Within r2SCAN+rVV10, the reaction H2S(g) → SH* + H* (dissociative adsorption) at the two atoms of one dimer (bare As and bare As) on GaAs(001)-β2(2×4), clean (top-layer dimer, 2.55 nm² cell) (remark: not checked against measurements) is found to have a reaction energy (from the separated reactants to the product) of 0.31 eV.
Within RPBE//rev-vdW-DF2, *Al(C2H5)3Cl → *Al(C2H5)3 + *Cl on the Al/Rh-terminated RhAl(110) facet (remark: this method puts whole depositions too far uphill) is found to have a reaction energy (each species adsorbed separately) of -0.23 eV.
gaseous BiBr3 (name: bismuth tribromide) was studied in ωB97X-D3(BJ), where its Bi-Br distance (center to ligand) equals 2.549 Å and its Br-Bi-Br angle equals 98 degrees.
Within HISS, a Mg-on-Si substitution next to H in an interstitial position (Mg_Si–H_i) in α-quartz SiO2 (overall spin moment 1 μB when the defect charge is +2, 0 μB when it is +1) (remark: it has rearranged away from the named sites; the same atoms are lower as another defect) is found to have a mass-weighted displacement ΔQ between the charge states (+2/+1) of 2.64 amu^½ Å and a largest displacement of an atom between the charge states (+2/+1) of 0.28 Å.
Within rev-vdW-DF2//r2SCAN+rVV10, Si0.5Ge0.5(100), with OH on each dimer's Si and H on its Ge, on alternate sides of the row, after replacing 3.3 OH per nm² by F (cell area 1.23 nm²) (remark: one random arrangement of the alloy; r2SCAN+rVV10 missed its lab check on level shifts) is found to have a shift of the vacuum level from the unmodified surface (against the potential deep in the slab) of 0.99 eV.
Within r2SCAN+rVV10, Al,Ti-codoped polar orthorhombic (Pca2_1) HfO2 with Al on 6.25% and Ti on 3.12% of the cation sites and compensating vacancies on 1.56% of the O sites (0 GPa, one Hf29Al2TiO63 quasirandom supercell, lowest of the unconstrained ferroelectric switching paths found, 32 formula units) (remark: not checked against measurements; the saddle is unconfirmed) is found to have a switching barrier of 34.9 meV per formula unit.
cleavage of the Zr(OH)3–F bond in gas-phase ZrF(OH)3 was studied in PBE0-D3(BJ)//ωB97X-D3(BJ) (remark: not checked against measurements), where its bond dissociation energy at 0 K equals 6.54 eV.
A Si interstitial (Si_i) in RhSi [Pnma] was studied in DFT (r2SCAN) (remark: this method missed its lab check on diffusion in compounds), where its migration barrier (along b) equals 0.46 eV, its activation energy of diffusion, formation plus migration (along b, stoichiometric crystal at 300 °C) equals 3.41 eV, its migration barrier (along c) equals 0.46 eV and its activation energy of diffusion, formation plus migration (along c, stoichiometric crystal at 300 °C) equals 3.41 eV.
Within DFT (r2SCAN), oxygen vacancy near the a-Al2O3/a-SiO2 interface (4.7 Å from interface 1 in a-SiO2, coordinated by 2 Si, E_F at the a-Al2O3 VBM, chemical potential referenced to O2 molecules) (remark: one site in one model; not checked against measurements) is found to have a formation energy (charge +2) of 3.00 eV and a formation energy (charge 0) of 5.66 eV.
Al on Ge's site next to As on Ge's site in diamond-cubic Ge [Fd-3m] (at the measured lattice, charge 0) was studied in DFT (r2SCAN), where its Bader charge of Ge (mean over 3 atoms 3.1 Å from the defect's centre, the lower in value of 2 sorts there) equals -0.49 e, its Bader charge of Ge (mean over 3 atoms 3.1 Å from the defect's centre, the higher in value of 2 sorts there) equals 0.12 e, its Bader charge of Ge (mean over 2 atoms 4.2 Å from the defect's centre) equals 0.00 e and its Bader charge of Ge (mean over 6 atoms 5.1 Å from the defect's centre) equals 0.00 e.
one V atom on free-standing monolayer h-BN with a six-atom hole (one ring) whose 6 rim atoms each carry one H (at the transition state for passing through) was studied in r2SCAN+rVV10, where its distance from the sheet's mid-plane equals 0.47 Å, its Bader charge of V equals 0.51 e, its Hirshfeld moment of V equals 3.93 μB, its net spin moment equals 5 μB, its shortest V-H distance equals 1.90 Å and its shortest V-B distance equals 2.33 Å.
H⁻ formation from gaseous GaH2 by electron-induced ion-pair dissociation, leaving GaH⁺ was studied in B2GP-PLYP-D3(BJ)//ωB97X-D3(BJ) (remark: not checked against measurements), where its thermochemical threshold energy at 0 K equals 9.48 eV.
the Σ31 (651)[-111] symmetric tilt grain boundary in fcc Ir was studied in DFT (r2SCAN) (remark: not checked against measurements), where its work of separation equals 4.51 J/m².
a slab model of the orthorhombic Pca21 ZrO2 (010) surface (free-standing, 2 cation layers) (bulk P along [001], H2O surface density of 2 per 27 Å² on each of the two faces) was studied in HSE06 on r2SCAN+rVV10 geometries (remark: the same calculation in r2SCAN+rVV10 missed its lab check; rough, as the bare film leaves this phase), where its energy change from the bare film (per H2O taken up, negative if favorable) equals -0.991 eV.
Within transition-state theory on ωB97M-V, the gas-phase reaction BiH2(vinyl) → BiH3 + C2H2 (remark: not checked against measurements; a lower saddle may have been missed) is found to have a log10 of the high-pressure rate constant in s⁻¹ (200 °C) of -18.4, a log10 of the high-pressure rate constant in s⁻¹ (300 °C) of -12.7 and a log10 of the high-pressure rate constant in s⁻¹ (400 °C) of -8.7.
Within B2GP-PLYP-D3(BJ)//ωB97X-D3(BJ), the gas-phase dissociative electron attachment e⁻ + Ru(C6H6)(cod) → Ru(C6H6)⁻ + cod (cod: 1,5-cyclooctadiene) (remark: not checked against measurements) is found to have a thermochemical threshold energy at 0 K of 3.69 eV.
Within PBE0-D3(BJ), the gas-phase reaction TaF2Cl3 → TaFCl3 + F is found to have a bond dissociation enthalpy at 298 K of 525.8 kJ/mol and a reaction entropy at 298 K and 1 bar of 162 J/(mol K).
dissociative electron ionisation of an isolated OsF4 molecule into OsF3⁺, atomic fluorine and 2 outgoing electrons was studied in r2SCAN-D4//ωB97X-D3(BJ) (remark: not checked against measurements; a ground state's spin is unsure), where its thermochemical threshold energy at 0 K equals 13.98 eV.
an m-Hf0.5Zr0.5O2 (111) slab in vacuum (P21/c, 5 cation layers) (Hf planes alternating with Zr planes, H2O coverage: 4 per 49 Å² cell on each face) was studied in r2SCAN+rVV10 (remark: not checked against measurements), where its surface stress along the cell's 7.29 Å edge (positive if tensile) equals 1.23 N/m, its surface stress perpendicular to the cell's 7.29 Å edge (positive if tensile) equals -0.61 N/m and its magnitude of the shear surface stress along the cell's 7.29 Å edge equals 0.34 N/m.
the splitting of surface-bound SiCl3CH3 into surface-bound CH3 and SiCl3 on the Si-terminated (210) face of HfSi (b shortest, a longest) was studied in RPBE//rev-vdW-DF2 (remark: only an estimate, as no saddle converged; the reactant is unbound in this method, so this means little), where its activation barrier from the adsorbed reactant equals 1.45 eV.
the reaction of [SbF(OH)3]⁻ with HF in water to give [SbF2(OH)2]⁻ and H2O was studied in r2SCAN-D4/SMD//B3LYP-D4 with no outer waters (remark: not checked against measurements, and ωB97M-V/SMD's mean absolute error on binding constants is 8.1 log units), where its log10 of the equilibrium constant at 25 °C equals 10.2.
Ga on Si's site next to interstitial C in diamond cubic Si [Fd-3m] (charge -1, atom: Ga with 4 Si at 2.40 to 2.60 Å, part of the defect) was studied in r2SCAN ΔSCF (remark: such values missed their lab check, which had only other elements; one k-point can split like atoms by about 0.3 eV), where its core-level Ga 2p binding-energy shift (relative to Ga on Si's site at charge -1) equals 0.46 eV, its initial-state part of the Ga 2p shift (relative to Ga on Si's site at charge -1) equals 0.41 eV and its final-state (screening) part of the Ga 2p shift (relative to Ga on Si's site at charge -1) equals 0.05 eV.
loss of neutral TiCl3 on electron ionization of gaseous TiCl3(NC4H8) to leave a rearranged NC4H8⁺ cation and 2 free electrons (ligand: pyrrolidino) was studied in ωB97M-V//ωB97X-D3(BJ) (remark: not checked against measurements), where its thermochemical threshold energy at 0 K equals 8.09 eV.
NH2 on the hydroxylated (-111) facet of monoclinic-phase HfO2 bearing both terminal (2.3 nm⁻²) and bridging (2.3 nm⁻²) OH (adsorbed as the whole molecule, 0.76 per square nanometre) was studied in rev-vdW-DF2//r2SCAN+rVV10 (remark: not checked against measurements), where its adsorption energy (negative if bound) equals -1.24 eV.